Computed values

Crystal & Symmetry & Functional & Result \\
\hline
HgAgGd$_2$ & No. 225 & r²SCAN & volume 25 Å³/atom \\
YbPdGa & Pnma & r²SCAN & quadrupole coupling size (Ga) 21.0 MHz; highest NQR line (Ga) 11.1 MHz \\
LaAmZr2O7 & Imma & r²SCAN & sizes of spin moments (with spin-orbit coupling, Am) 5.22 μB; net spin moment (with spin-orbit coupling) 5.85 μB per formula unit \\
Y3CP & Cmcm & r²SCAN & electrons outside the atoms per formula unit 0.11 \\